{"compound": "C4H10CdCl4F6N2", "space_group": "C2/c, monoclinic", "method": "r2SCAN+rVV10", "E_form [eV/atom]": -1.0}
{"compound": "VMnFeGe", "space_group": "F-43m, cubic", "method": "r2SCAN meta-GGA", "interband ε2 at 3 eV": 27, "interband ε2 at 5 eV": 11}
{"compound": "Y8As3S4", "space_group": "C2/m", "method": "r2SCAN meta-GGA", "Bader partial charge averaged over Y sites [e]": 1.61, "Bader partial charge averaged over As sites [e]": -2.04, "Bader partial charge averaged over S sites [e]": -1.69}
{"compound": "ZrRhAl", "space_group": "P-62m, hexagonal", "method": "r2SCAN meta-GGA", "R(450 nm) [%]": 51, "R(550 nm) [%]": 58, "R(633 nm) [%]": 55, "R(650 nm) [%]": 55}
{"compound": "RbSr2PuBr8", "space_group": "P2/m", "method": "r2SCAN+rVV10", "m*_DOS (electrons) [m0]": 12, "conduction band effective density of states Nc at 300 K [cm⁻³]": 9.9e+20, "energy separation to the next conduction band of the same spin [eV]": 0.05, "separation between Ec↑ and Ec↓ [eV]": 1.68, "hole density-of-states effective mass [m0]": 19, "VB effective density of states at 300 K [cm⁻³]": 2.1e+21}
{"compound": "WCrP", "space_group": "Pnma, orthorhombic", "method": "r2SCAN meta-GGA", "density of states at the Fermi level with spin-orbit coupling [per eV per atom]": 0.55, "SOC-corrected cohesive energy [eV/atom]": 5.05}
{"compound": "Cu2GeS3", "space_group": "Imm2", "method": "r2SCAN meta-GGA", "mean energy of the filled sulfur 3p states measured from the Fermi level [eV]": -4.71}
{"compound": "Ca3BiP", "space_group": "P2/m, monoclinic", "method": "r2SCAN+rVV10", "density of states at the Fermi level with spin-orbit coupling [per eV per atom]": 0.018}
{"compound": "BaSr6Mg6", "space_group": "Immm, orthorhombic", "method": "r2SCAN meta-GGA", "interband ε2 at 0.5 eV": 89, "interband ε2 at 0.75 eV": 39, "interband ε2 at 1 eV": 23, "interband ε2 at 1.25 eV": 12, "interband ε2 at 1.5 eV": 7.8, "interband ε2 at 2 eV": 6.0}
{"compound": "Sc4Ru2PdGa", "space_group": "R-3m", "method": "r2SCAN meta-GGA", "magnitude of e²qQ/h at the Pd site [MHz]": 5.20, "highest NQR transition frequency for Pd [MHz]": 1.56, "EFG Vzz (Ga) [×10²¹ V/m²]": -0.31, "EFG asymmetry parameter η at the Ga site": 0.00, "magnitude of e²qQ/h at the Ga site [MHz]": 1.29, "highest NQR transition frequency for Ga [MHz]": 0.645}
{"compound": "SrPb2Br6", "space_group": "R-3m, rhombohedral", "method": "HSE06 hybrid DFT", "calculated VBM–CBM gap [eV]": 3.3}
{"compound": "CsMoF5", "space_group": "C2/c, monoclinic", "method": "r2SCAN+U", "m*_DOS (electrons) [m0]": 14, "conduction band effective density of states Nc at 300 K [cm⁻³]": 1.3e+21, "energy separation to the next conduction band of the same spin [eV]": 1.06, "hole density-of-states effective mass [m0]": 30, "VB effective density of states at 300 K [cm⁻³]": 4.2e+21, "energy separation to the next valence band of the same spin [eV]": 0.00}
{"compound": "Ta2MoSi6", "space_group": "C222, orthorhombic", "method": "r2SCAN meta-GGA", "E_form [eV/atom]": -0.4}
{"compound": "Rb2CoMnS4", "space_group": "Fddd, orthorhombic", "method": "r2SCAN+rVV10", "magnetic moment at the Co site [μ_B]": 2.36, "magnetic moment at the Mn site [μ_B]": -3.04, "magnetic moment at the S site [μ_B]": 0.15}
{"compound": "AmBr2F", "space_group": "Cm, monoclinic", "method": "r2SCAN+rVV10", "electron effective mass parallel to the layers [m0]": 15, "m*_DOS (electrons) [m0]": 9.9, "conduction band effective density of states Nc at 300 K [cm⁻³]": 7.8e+20, "energy separation to the next conduction band of the same spin [eV]": 0.00, "effective mass (holes) [m0]": 14, "in-plane hole effective mass [m0]": 9.7}
{"compound": "copper (Cu)", "space_group": "P6/mmm, hexagonal", "method": "r2SCAN meta-GGA", "worst-axis ρ0λ [×10⁻¹⁶ Ω m²]": 7.57}
{"compound": "Ca3Au4Zn2", "space_group": "C2/m", "method": "r2SCAN meta-GGA", "ε′(633 nm)": -8.7, "Im(ε) at 633 nm": 14}
{"compound": "YBiOS2", "space_group": "P4/nmm, tetragonal", "method": "r2SCAN+rVV10 shifted to the HSE06 gap", "long-wavelength index of refraction": 3.44, "electronic contribution to the dielectric constant": 11.8, "refractive index at 589 nm": 3.97, "Δn (long-wavelength limit)": 1.038, "optical birefringence at 589 nm": 1.436, "direct absorption onset at α = 1 μm⁻¹ [eV]": 1.10}
{"compound": "C10H10Cl6OZr", "space_group": "P-1, triclinic", "method": "r2SCAN+rVV10", "E_hull [meV per atom]": 117, "cohesive energy (E_coh) [eV/atom]": 4.74, "volumetric mass density [g cm⁻³]": 1.94}
{"compound": "cobalt sesquisulfide (Co2S3)", "space_group": "Pbcn, orthorhombic", "method": "HSE06 hybrid DFT", "calculated direct gap Eg^dir [eV]": 0.80, "calculated band gap with SOC [eV]": 0.78, "calculated SOC-corrected minimum direct gap [eV]": 0.78}
{"compound": "FeP2O7", "space_group": "P-1, triclinic", "method": "r2SCAN+U", "net spin moment [μB per atom]": 0.0}
{"compound": "HgBi2", "space_group": "I4/mmm, tetragonal", "method": "r2SCAN+rVV10", "NN Hg–Bi separation [Å]": 2.98}
{"compound": "Er2S3", "space_group": "P21/m", "method": "r2SCAN meta-GGA", "bulk modulus [GPa]": 80}
{"compound": "Fe2Co5AlB2", "space_group": "P4/mbm, tetragonal", "method": "r2SCAN meta-GGA", "calculated VBM–CBM gap [eV]": 0.0}